First-principles data

Within transition-state theory on CCSD(T)//ωB97M-V, the gas-phase reaction Zr(iPr)4 → ZrH(iPr)3 + propene (remark: not checked against measurements; the saddle lies below the separated products) is found to have a log10 k∞ (s⁻¹) at 200 °C of 0.2, a log10 k∞ (s⁻¹) at 300 °C of 2.3 and a log10 k∞ (s⁻¹) at 400 °C of 3.8. Within RPBE//rev-vdW-DF2, Mo((CH3)3CN)2(N(CH3)2)2 adsorbed on Mo(110) precovered with 9.1 O per nm² (1.75 nm² cell) (remark: the same calculation in rev-vdW-DF2 missed its lab check on clean surfaces; the layer rearranges into a higher form than its reference, and a lower one may exist) is found to have an adsorption energy E_ads (negative = bound) of 1.87 eV and a change in adsorption energy relative to the clean surface (positive = weaker binding) of 2.31 eV.